First-principles data

Calculations on orthorhombic ZnAuZr<sub>2</sub> (space group Fmmm) with DFT (r2SCAN) yield a V/N of 18.9 Å3/atom.
With DFT (PBEsol), we obtain for a v<sub>Al</sub><sup>×</sup> center (10-fold site) in rhombohedral Al<sub>4</sub>Co<sub>2</sub>Mn (space group R-3m) (42-site supercell) a mean radial displacement of the defect's first coordination shell (positive outward) of -0.099 Å and a largest atomic shift in the host crystal of 0.166 Å.
With DFT (PBEsol), we obtain for the (10-10) surface of TaWGe (space group P-62m) (18.3 Å film) a work function φ of 4.65 eV.
With DFT (r2SCAN), we obtain for the (11-20) surface plane of hexagonal Gd<sub>2</sub>O<sub>2</sub>S (space group P-3m1) (7.6 Å slab) an ionization potential of 4.57 eV.
With DFT (r2SCAN), we obtain for tetragonal In<sub>5</sub>ZnRh<sub>2</sub> (space group P4<sub>2</sub>/m) an electronic DOS in a window of about ±0.4 eV centered on the Fermi energy of 0.309 states/eV per atom.
With DFT (r2SCAN), we obtain for an Ir<sub>Co</sub> center in hcp Co (space group P6<sub>3</sub>/mmc) (sublattice concentration 1/36) an electronic DOS in a window of about ±0.4 eV centered on the Fermi energy of 0.832 states/eV per atom, a spin polarization near E<sub>F</sub> of -66.47 %, a total spin magnetic moment of the cell of 60.98 Bohr magnetons and a largest single-site spin moment (m<sub>max</sub>) of 1.838 Bohr magnetons.
With PET-OMAD-S (machine-learned potential), we obtain for a Ni<sub>Ir</sub><sup>×</sup> center (next to 10 Ir and 2 Ni) in orthorhombic NiIr<sub>3</sub> (space group Pmmm) (Ir-rich case, periodic cell with 32 atoms) an E<sub>f</sub> of 0.31 eV.
Calculations on monoclinic InMg<sub>7</sub> (space group C2/m) with DFT (LDA) yield an electronic DOS in a window of about ±0.4 eV centered on the Fermi energy of 0.419 states/eV per atom.
Calculations on the (100) surface plane of tetragonal Mo<sub>4</sub>V<sub>3</sub> (space group I4/mmm) (4.6 Å slab) with DFT (r2SCAN) yield an electronic DOS in a window of about ±0.2 eV centered on the Fermi energy of 1.069 states/eV per atom.
With r2SCAN+SOC, we obtain for a Ga<sub>Zn</sub> center in tetragonal ZnY<sub>3</sub> (space group P4/mmm) (sublattice concentration 1/8) (remark: doubtful: it includes the strain energy of another functional's geometry) a ΔE<sub>sub</sub> of -0.62 eV.
With SOGGA, we obtain for orthorhombic Au<sub>3</sub>Ag<sub>5</sub>Hf<sub>2</sub> (space group Amm2) an electronic DOS in a window of about ±0.4 eV centered on the Fermi energy of 0.475 states/eV per atom and an enthalpy of mixing ΔH<sub>mix</sub> from the I4/mmm end members HfAu<sub>4</sub> and HfAg<sub>4</sub> of 0.226 meV atom⁻¹.
With DFT (LDA), we obtain for a neutral Ni vacancy (next to 6 Sn and 3 Y) in YNiSn (space group P31m) (27-atom cell, from the pure elements) (remark: doubtful: it includes the strain energy of another functional's geometry) an E<sub>f</sub> of 1.19 eV.